According to PBEsol on HSE06 geometries, Cd_Si in zincblende Si0.5Ge0.5 (F-43m, No. 216) (an ordered alloy, charge -1, spin 1/2, about Cs symmetry, nucleus: Si with 4 Ge at 2.39 to 2.41 Å, 6.2 Å from the atom with the most spin, mean of 2 alike) (remark: sensitive to the k-mesh; the isotropic part lacks core polarization) has a Si-29 contact hyperfine constant of -8.05 MHz and a ²⁹Si dipolar hyperfine coupling T (A∥ = a_iso + 2T) of -3.36 MHz.
According to HSE06, Sr on Hf's site next to interstitial H in HfO2 (Pca21) (charge 0, spin 1/2, about C1 symmetry, nucleus: Sr with 7 O at 2.32 to 2.49 Å and 1 H at 2.41 Å, part of the defect, 2.32 Å from the atom with the most spin) (remark: this charge is never the stable one; the electron may be partly the host's own; the isotropic part lacks core polarization) has an a_iso(⁸⁷Sr) of -20.5 MHz and a b(⁸⁷Sr) (hyperfine convention A∥ = a + 2b) of -7.15 MHz.
According to LAK on r2SCAN geometries, an O atom (neighbours Zn at 1.84 Å (which has 3 O), Zn at 1.94 Å (4 O), Zn at 1.96 Å (4 O), Zn at 2.24 Å (4 O); 3.4 Å from the defect) at an O vacancy holding one H (charge +1; as H on metal; the missing O was bonded to 4 Zn; nearest metals Zn at 1.9 Å, Zn at 2.0 Å, Zn at 2.1 Å, Zn at 2.7 Å and Zn at 3.4 Å) in amorphous In-Zn-O with In:Zn = 1:3 (remark: such values missed their lab check; a learned potential made the glass) has a NQCC C_Q for ¹⁷O of 2.87 MHz and a quadrupole asymmetry parameter η of 0.39.
According to RPBE on rescaled r2SCAN geometries, Al2Sc (Fd-3m, No. 227) (remark: not checked against measurements) has a bulk Sharvin conductance per unit area in the [10-1] direction at 300 K of 0.533 ×10¹⁵ S/m².
At the rev-vdW-DF2 level, the band of the O-H stretch of hydrogen-bonded OH bonded to Si (one mode per cell) at the reacting site before the step Al-O-H* + Hf(NMe2)4 → Al-O-Hf(NMe2)3* + HNMe2 (earlier: AlMe3 monomer binds at O-H and loses Me as CH4, then H2O replaces the grafted group's Me with OH, releasing CH4 (twice)) on (101) surface of α-cristobalite SiO2 with 4.9 Q³ silanols/nm² (1.6 nm² supercell) (remark: not checked against measurements) shows an infrared intensity I⊥ (per cell, field perpendicular to the surface plane) of 260 km/mol.
At the r2SCAN ΔSCF on r2SCAN+rVV10 geometries level, a C atom (bonded to O and 2 C; one of 2 alike) of intact adsorbed 2,2,6,6-tetramethyl-3,5-heptanedione (enol) on bare Cu(111) slab (surface coverage 0.67 nm⁻²) (remark: not checked against measurements) shows a core-level C 1s binding-energy shift (relative to C bonded to O and 2 C in gaseous Hthd, a mean over 2 such atoms, after adding the adsorbate-free surface's work function) of -1.56 eV, an initial-state part of the C 1s shift (relative to C bonded to O and 2 C in gaseous Hthd, a mean over 2 such atoms, after adding the adsorbate-free surface's work function) of 1.29 eV and a final-state (screening) part of the C 1s shift (relative to C bonded to O and 2 C in gaseous Hthd, a mean over 2 such atoms, after adding the adsorbate-free surface's work function) of -2.85 eV.
According to r2SCAN+rVV10, the reaction Si-O + H2S → Si-SH + H-O of one molecule with one Si-O bond in amorphous SiO2 with one OH group to six Si (modelled as Si36O75H6) (at one 1.59 Å bond picked as typical, with the attacked Si bonded to 4 O, and the leaving O to 2 Si at an angle of 172° to the bond, in the product) (remark: the glass is a bond-switching model; the attacked bond doesn't fully break) has an attacked-Si Bader charge of 3.14 e, a Bader charge of the leaving oxygen of -1.53 e, a partial charge (Bader) on the molecule's S of -0.64 e and a Bader effective charge of the H atom that undergoes transfer of 0.69 e.
At the DD-r2SCAN + one-dimensional multiphonon theory with HSE06 coupling level, Y on Zr's site in HfZrO4 (Pc) (net spin 1 μB at charge 0 and 0 μB at charge -1) (remark: the same atoms are lower as another defect; the host also self-traps holes; from an extrapolated curve; near or past the s-wave limit, so it only shows fast capture; such values missed their lab check badly, and real capture can be far faster) shows a σp (direct multiphonon, 300 K, q = -1) of 4.6e-13 cm².
According to r²SCAN, an In dangling bond (backed by two P and one O) with added OH near the interface of Al2O3 on In-terminated InP(001) (0.3 Å into InP from its cation-terminated (001) underside, which forms interface 2 with Al2O3) (remark: one site in one model; the defect moves or rebonds away from this site; the site was built around H, so may be tight; a lower structure may be missing; the passivant also bonds to other atoms; not checked against measurements) has an Eb(OH) relative to the isolated OH radical, Eb > 0 if bound, EF = EV of InP of 3.11 eV, a passivation energy relative to a free OH radical (positive for binding), mid-gap Fermi level in InP of 3.61 eV and a binding energy (bound if positive) w.r.t. the free OH radical, n-type limit with EF at the CBM of InP of 4.11 eV.
At the r²SCAN level, an O atom (bonded to 1 Ga and 2 Zn; 3.19 Å from the defect) at interstitial H (charge +1; as a hydroxyl; nearest metals Ga at 2.2 Å, Ga at 2.4 Å, Zn at 2.5 Å, Zn at 2.7 Å and Zn at 2.9 Å) in amorphous Ga-Zn-O with Ga:Zn = 1:2 (remark: not checked against measurements; a learned potential made the glass; without the cell's charged background, about 0.2 eV higher per unit of positive charge; with the core hole its sign may differ) shows an O 1s binding energy shift in the initial-state approximation, relative to the O mean in the pristine film of 0.27 eV and an initial-state oxygen 1s core-electron binding energy minus that of the same atom without the defect of 0.07 eV.
According to optB86b-vdW on r2SCAN geometries, Zr on Si's site in Pd2Si (P-62m) (the lowest of the inequivalent sites) (remark: not checked against measurements) has a defect formation energy of dissolved Zr, chemical potentials fixed by bulk Zr and bulk Si of 0.50 eV.
At the RPBE//rev-vdW-DF2 level, the reaction 1/2 [Cu(iPr-amd)]2(g) + 7/2 [AlH(CH3)2]2(g) → CuAl2(s) + Al(iPr-amd)(CH3)2(g) + 4 Al(CH3)3(g) + 7/2 H2(g) (iPr-amd: N,N'-diisopropylacetamidinate) (remark: this method missed its lab check, putting depositions too far uphill) shows a reaction energy (electronic) of -0.49 eV, a ΔrG at 200 °C, pi = 1 bar for every gas of -3.78 eV, a ΔrG at 300 °C, pi = 1 bar for every gas of -4.41 eV and a ΔrG at 400 °C, pi = 1 bar for every gas of -5.04 eV.